[ωB97M-V/C-PCM//B3LYP-D4] aqueous reaction of HF₂⁻ and NH₄⁺ with Si(NH₂)₂(OH)-NHSiH₃ (a model cluster for Si3N4) that breaks the Si–N bond, 3 extra explicit H2O, [preassociated etchant] = 1 M, associative mechanism (remark: this method missed its lab check; probably overstates the barrier, as another protonated group would leave first; ωB97M-V's Si-N barriers are far below those from measured etch rates): maximum Gibbs energy rise from the reactants or any minimum to a later transition state at 25 °C = 49.4 kJ mol⁻¹, log10 of the pseudo-first-order Eyring rate constant per bond in s⁻¹ at 25 °C and 1 mol/L preassociated etchant = 4.1
[RPBE//rev-vdW-DF2] BHF2 adsorbed on Mo(110) (remark: the same calculation in rev-vdW-DF2 missed its lab check on binding energies): harmonic free energy of adsorption at 10 Pa and 200 °C = 0.70 eV, harmonic free energy of adsorption at 10 Pa and 300 °C = 0.95 eV, harmonic free energy of adsorption at 10 Pa and 400 °C = 1.21 eV
[ωB97M-V/SMD//B3LYP-D4] cleavage of the Si–O bond by NH₃ in water for the Si(OSiH₃)₂F-OSiH₃ cluster model of SiO₂, plus 3 explicit H2O, etchant conc. 1 M, proceeding associatively (remark: this method missed its lab check): electronic energy of the third intermediate (an adduct) with respect to the isolated reactants = -25.9 kJ mol⁻¹, E_rel of intermediate 4 (adduct, electronic energy, zero at isolated reactants) = -26.2 kJ mol⁻¹, electronic energy of the exit-channel complex relative to the separated-reactant asymptote = -49.3 kJ mol⁻¹
[harmonic transition-state theory on r2SCAN+rVV10//rev-vdW-DF2] reaction Ti(N(CH3)2)2* → Ti(N(CH3)2)* + N(CH3)2* on Si-terminated C54-TiSi2(111) (remark: the same calculation in rev-vdW-DF2 missed its lab check on barriers): log10 of the forward rate constant in s⁻¹ at 200 °C = 11.4, log10 of the forward rate constant in s⁻¹ at 300 °C = 11.8, log10 of the forward rate constant in s⁻¹ at 400 °C = 12.1, lg(k_rev/s⁻¹) at 300 °C, site-normalised, unit coverages = 9.8
[HSE06] IrSc₂ (Fd3̄m, cubic), at the r2SCAN equilibrium geometry: ρ₀ × λ, isotropic constant electron mean free path = 31.6 ×10⁻¹⁶ Ω m²
[r²SCAN] amorphous InGaZnO with metal composition In:Ga:Zn = 1:3:6 in atomic ratio (remark: a learned potential made the glass; sensitive to soft modes): ionic part of the static dielectric constant = 8.2
[ωB97X-D3(BJ)] gaseous BF3⁻, doublet, anion of: boron trifluoride (remark: the ion is at best metastable): centre-to-ligand B–F distance = 1.397 Å, F–B–F valence angle = 112 degrees
[RPBE//rev-vdW-DF2] loss of one I atom from adsorbed SiHI to the surface, forming SiH* and I*, on Si-terminated TaSi₂(101̄2): forward activation barrier from the adsorbed reactant = 0.53 eV
[r2SCAN-D4/SMD//B3LYP-D4] the aqueous cleavage of the Ga-N bond of [Ga(OH)3-NH2]⁻ (a cluster model of GaN in an alkali) by HF, 3 further explicit waters, etchant at 1 mol/L, a path on which the metal first binds the new group (remark: this method missed its lab check; the metal has fewer neighbors than in many solids, so may react far more easily than its film; the metal may hold too few waters; ωB97M-V's barriers on metals are below measured ones): maximum Gibbs energy rise from the reactants or any minimum to a later transition state at 25 °C = 22.2 kJ mol⁻¹, log₁₀(k_TST/s⁻¹) per bond (25 °C, [etchant] = 1 M) = 8.9
[HSE06] β-Ga₂O₃, technetium atom occupying a gallium lattice site, Ga site in a shell of 6 O, mean radius 2.00 Å, charge states +2 and +1 with net moments of 2 μB and 3 μB respectively (remark: the host also self-traps holes; such barriers missed their lab check, and real ones can be far lower): classical hole capture barrier at charge +1 from the configuration coordinate diagram = 0.00 eV, Marcus-theory energy barrier to hole capture, initial charge +1 = 0.00 eV
[RPBE//r2SCAN+rVV10] amorphous HfO₂ with 6.7×10¹⁴ F atoms/cm², etch step *HfF4 + *O + HF(g) + HF(g) → *HfF4-F + *O-H + HF(g) (HF splitting its H-F bond over HfF4 and O, with a second HF as the proton's relay), 1.19 nm² cell, Hf site starting with 1.96, 2.03 and 2.03 Å bonds to O and 2.16, 2.18, 2.25 and 2.43 Å bonds to F (remark: not checked against measurements; a barrierless path may exist; a higher saddle may lie on the way; one patch of a glass that a learned potential made; one site of one small amorphous model; other bonds change too; the saddle covers only a later part of the step; the saddle may be that of another motion; the surface is metastable, as it has a lower form): max_(i<j) (E_j − E_i) along the reaction path, including desorption = 0.34 eV
[PBE0-D3(BJ)//ωB97X-D3(BJ)] gas-phase dissociation Ti(C5Me5)(OMe)3 → Ti(C5Me5)(OMe)2 + OCH3 (remark: not checked against measurements): D_0 = 3.45 eV
[ωB97M-V/SMD//B3LYP-D4] the second transition state in the aqueous cleavage of the Si-O bond of SiF3-OB(OH)3⁻ (a cluster model of borosilicate glass) by acid hydrolysis with H3O⁺, 3 further explicit waters, etchant at 1 mol/L, associative path; at this point: H transfer: bond order (Wiberg) of the Si–O linkage to the departing fragment = 0.72, IAO charge on the central Si atom = 2.01 e, IAO charge on the leaving O = -0.91 e
[r2SCAN-D4//ωB97X-D3(BJ)] reactant complex of the gas-phase protolysis Rh(C2H4)2(acac) + HCOOH → Rh(C2H4)2(HCOO) + Hacac, singlet; Hacac: acetylacetone (enol), acac: acetylacetonate (remark: not checked against measurements): enthalpy relative to the separated reactants at 298 K = -36.6 kJ mol⁻¹
[LC-ωPBE-D3(BJ)/SMD//B3LYP-D4] the aqueous cleavage of the V-O bond of VO(OH)2-OVO(OH)2 (a cluster model of V2O5) by water, 3 further explicit waters, in pure water, hydrolysis (remark: this method missed its lab check; the change with temperature is unreliable; the metal has fewer neighbors than in many solids, so may react far more easily than its film; the metal may hold too few waters; ωB97M-V's barriers on metals are below measured ones; forms with a further bridge, which can be much lower, were left out): log10(k_Eyring/s⁻¹) per bond at 80 °C in pure water = 1.5, log10(k_Eyring/s⁻¹) per bond at 160 °C in pure water = 1.6
[scalar-relativistic PBE0] isolated neutral P–Zn diatomic system, lowest-energy state found, with respect to the isolated atoms (remark: not checked against measurements): interaction potential at an internuclear distance of 1.1 Å = 41.41 eV, interaction potential at an internuclear distance of 1.2 Å = 27.32 eV, interaction potential at an internuclear distance of 1.3 Å = 17.94 eV, interaction potential at an internuclear distance of 1.4 Å = 11.58 eV, interaction potential at an internuclear distance of 1.5 Å = 7.253 eV, interaction potential at an internuclear distance of 1.6 Å = 4.351 eV
[CCSD(T)//ωB97X-D3(BJ)] gas-phase HfClBr₂ fragmenting into HfBr₂ and atomic chlorine (remark: not checked against measurements): D_0 = 5.11 eV
[B2GP-PLYP-D3(BJ)//ωB97X-D3(BJ)] ion-pair production in the gas phase (e + BClI₂ → BClI⁺ + I⁻ + e) (remark: not checked against measurements): thermochemical threshold at 0 K = 7.41 eV
[HSE06] one excess H2O in molecular or dissociated (2 OH) form in a-InGaZnO (In/Ga/Zn = 2/3/1), at a site beside a void where it rests at charge 0 as two hydroxyls, with O bonded to Ga at 2.08 Å, In at 2.20 Å, In at 2.36 Å, and O bonded to In at 2.11 Å, In at 2.22 Å (remark: a learned potential made the glass; not checked against measurements, and a related check on crystals missed; one site in one model): dissociation energy ΔE_diss (intact molecule → two hydroxyls) = -0.49 eV
[ωB97X-D3(BJ)] gaseous Zn(MeCp)2⁺, doublet, cation of: bis(methylcyclopentadienyl)zinc: ZPE = 6.059 eV
[transition-state theory with Eckart tunneling on PBE0-D3(BJ)//ωB97X-D3(BJ)] vapor-phase conversion of ZrCl₄ and SiCl₃ into ZrCl₃ and SiCl₄ by an abstraction mechanism (remark: not checked against measurements): common logarithm of the high-pressure limiting rate coefficient in cm³ molecule⁻¹ s⁻¹ at 100 °C = -17.2, common logarithm of the high-pressure limiting rate coefficient in cm³ molecule⁻¹ s⁻¹ at 200 °C = -16.7, common logarithm of the high-pressure limiting rate coefficient in cm³ molecule⁻¹ s⁻¹ at 300 °C = -16.3, common logarithm of the high-pressure limiting rate coefficient in cm³ molecule⁻¹ s⁻¹ at 400 °C = -16.1
[optB88-vdW//rev-vdW-DF2] Zn–Cl bond scission of ZnCl* to Zn* + Cl* over Cu(111) (remark: this method puts whole depositions too far uphill): ΔE_r (each adsorbed species calculated separately) = 0.17 eV
[HSE06 + Boltzmann transport with a constant relaxation time] PtLuGe (Pnma, orthorhombic), r2SCAN cell and atomic positions, with c > a > b (remark: the same calculation in r2SCAN missed its lab check on Hall coefficients for a constant mean free path; so anisotropic that a polycrystal's value can lie far from the mean): ordinary low-field Hall coefficient R_H for B ∥ a at 295 K (negative for electrons) = 7.22 ×10⁻¹⁰ m³/C, ordinary Hall coefficient for B ∥ b and ω_cτ ≪ 1 at 295 K (R_H < 0 for electrons) = 1.73 ×10⁻¹⁰ m³/C, R_H (ordinary, B → 0, B ∥ c, T = 295 K, negative if electron-like) = 3.27 ×10⁻¹⁰ m³/C, directional mean of the ordinary Hall coefficient for ω_cτ ≪ 1 at 295 K (R_H < 0 for electrons) = 4.08 ×10⁻¹⁰ m³/C
[transition-state theory on RPBE//r2SCAN+rVV10] F-covered W(110) (8.0 F atoms per nm² on the terrace), etch step *WF4 + *F → WF5(g) (the W is an adatom, and takes F from the terrace), surface unit cell of 1.13 nm² (remark: not checked against measurements; a higher saddle may lie on the way; the products lie above the transition state): log10(k/s⁻¹) for barrier crossing at 25 °C = -1.0, log10(k/s⁻¹) for barrier crossing at 250 °C = 4.8, log10(k/s⁻¹) for barrier crossing at 600 °C = 7.9